Simulation summary

Crystal  Symmetry  System  Theory  Remark  Result
Sc₃SiC  Pm3̄m  -  HSE06  -  mean density of states in a window of roughly ±0.4 eV centred on EF 0.366 states/eV per atom; G_VRH 98.11 GPa; Young's modulus E in the Hill approximation 230.1 GPa; c11 274.7 GPa; c12 38.28 GPa; c44 86.61 GPa
TaNbC₂  P31m  -  r2SCAN  -  mean density of states in a window of roughly ±0.4 eV centred on EF 0.460 states/eV per atom
Ba₅Mg  C2/m  (100) face, slab thickness = 20.5 Å  r2SCAN  -  mean nearest-neighbour (NN) spacing 3.842 Å; extent of the slab's atomic coordinates along the surface normal 18.48 Å; shortest interatomic distance d_min 3.678 Å
CuIn4AlO8  F-43m  neutral O vacancy (next to 1 Al), 28-atom cell  r2SCAN  -  maximum host-atom displacement Δr_max 1.063 Å
HfTaB₄  P6/mmm  (112̄0) face, slab thickness = 7.8 Å  HSE06  doubtful: it includes the strain energy of another functional's geometry  surface energy σ 3.0 J m⁻²
NaSe  P6₃/mmc  Sb on the Se site, 1 of 16 replaced  HSE06  -  calculated widest DOS gap near the Fermi level EF 0.324 eV; calculated E_gap (HOMO-LUMO) 0.000 eV; total spin magnetic moment of the cell 1 μ_B; maximum local spin moment 0.440 μ_B
La₂CoAg  P2₁/m  -  PBEsol  without LO-TO splitting  highest optical phonon frequency at Γ 145 1/cm
Au₈Ag₃Ga₂  Cmmm  neutral Ga-on-Au antisite (9-fold site), 26-site supercell  SG4  -  mean density of states in a window of roughly ±0.4 eV centred on EF 0.332 states/eV per atom